tetragonal Ni6InSn intermetallic (P4/mmm, No. 123) by MACE-MPA-0 (machine-learned potential) -> polycrystalline shear modulus in the Voigt-Reuss-Hill approximation 75.15 GPa, polycrystalline Young's modulus (Hill) 195.0 GPa, c11 228.0 GPa, c12 128.3 GPa, c13 126.6 GPa, c33 225.9 GPa
cubic ordered AlAs0.25P0.75 (P-43m, No. 215) by SevenNet-0 (machine-learned potential) -> V/N 21.5 Å3/atom
Hf2SnS6 (hafnium tin sulfide), 2D sheet, fixed Hf2TiS6 cell by PBEsol -> VBM depth below vacuum 6.24 eV
cinnabar HgTe, (0001) in-plane biaxial strain of +2.25% by PET-MAD-S 1.6 (machine-learned potential) -> strain energy per atom 1.791 meV/atom, average in-plane normal stress (+ tensile, − compressive) 0.391 GPa
cubic CdSe (F-43m, No. 216) by MS2 -> computed band gap 0.92 eV; vs measured: band gap = 1.7 eV (zincblende, 300 K)
orthorhombic ordered TiSi0.5Ge1.5 (C222, No. 21), (001) in-plane biaxial strain of -1% by PBEsol -> unit-cell parameter a 4.882 Å, cell parameter along the b axis 8.362 Å, cell length c 8.704 Å, mass density 6.387 g/cm³, average nearest-neighbor distance 2.573 Å, smallest first-neighbour distance of germanium 2.555 Å
orthorhombic CaInCo2Al8 intermetallic (Cmmm, No. 65) by PBE -> E_form -0.29 eV atom⁻¹
hexagonal RbScSiO4 (P6_3, No. 173) by LDA (remark: doubtful: it includes the strain energy of another functional's geometry) -> E_form -3.11 eV atom⁻¹
tetragonal Sr2ZrTiO6 (strontium zirconium titanium oxide) (P4/mmm, No. 123) by MACE-MPA-0+D3(BJ) (machine-learned potential) -> E_form -3.39 eV atom⁻¹
orthorhombic HfZrV2W2 intermetallic (Pmma, No. 51) by PET-OMAD-S (machine-learned potential) -> lowest zone-center optical phonon frequency (negative if imaginary) 90.68 1/cm
In2Al3As2Sb3 (Cm) by PET-OMat-S (machine-learned potential) -> V/N 29.5 Å3/atom
HfTa2MoC4 (R3m) by MACE-MPA-0 (machine-learned potential) -> incompressibility 344 GPa
tetragonal HfZr2TiO8 (hafnium zirconium titanium oxide) (I-42m, No. 121), (110) in-plane biaxial strain of -3% by HSE06 -> computed band gap 5.10 eV
B2 CoAl (Pm-3m, No. 221), uniaxial [111] strain of +4.5%, laterally clamped by EAM (force field) -> lowest zone-center optical phonon frequency (negative if imaginary) 289.0 1/cm
ZrTi2CoSi4 (Pmm2) by PBEsol -> V/N 14.5 Å3/atom
cubic Co4N (cobalt nitride) (Pm-3m, No. 221) by LDA -> magnetic moment per atom 1.20 μB per atom
trigonal ScAl3O6 (scandium aluminum oxide) (P-3m1, No. 164) by r²SCAN+rVV10 (remark: doubtful: it includes the strain energy of another functional's geometry) -> E_form -3.46 eV atom⁻¹
WReSe4 (P-6m2) by rev-vdW-DF2 -> DOS within ~0.2 eV of EF 0.563 states/eV per atom
rhombohedral PbSi5N8 (R-3m, No. 166), (0001) in-plane biaxial strain of +4.5% by r²SCAN -> strain energy per atom 71.08 meV/atom, average in-plane normal stress (+ tensile, − compressive) 24.82 GPa
HfSiC2 (P63mc) by PET-OMAD-S (machine-learned potential) -> lowest zone-center optical phonon frequency (negative if imaginary) 26.48 1/cm
beta-NaHSO4 by PBE (remark: doubtful) -> reciprocal of the direction-averaged inverse hole effective mass 8.237 m₀
tetragonal Pb2ZrTiO6 (lead zirconium titanium oxide) (P4/mmm, No. 123) by PBEsol -> reciprocal of the direction-averaged inverse hole effective mass 0.452 m₀
Fe6CoNi5 (P4/mmm), +1% biaxial strain in the (001) plane by MEAM (force field) -> V/N 11.6 Å3/atom
hcp Ni (P63/mmc) by LDA -> magnetic moment per atom 0.63 μB per atom; vs measured: Ni (Fm-3m): saturation moment per atom = 0.604 μB (extrapolated to 0 K)